DFT-HSE06 run on K2HfCu2S4 [C2/m, #12] finished: mean distance from the Hf site to its 6 nearest neighbours = 2.579 Å
DFT-r2SCAN run on Cd2Hf3O8 [C2/m, #12] finished: mean distance from the Hf site to its 6 nearest neighbours = 2.084 Å
DFT-r2SCAN run on Ta2Hf3CrN6 [C2/m, #12] finished: mean distance from the Hf site to its 6 nearest neighbours = 2.284 Å
DFT-HSE06 run on Y2ZnHfO6 [C2/m] finished: mean distance from the Hf site to its 6 nearest neighbours = 2.061 Å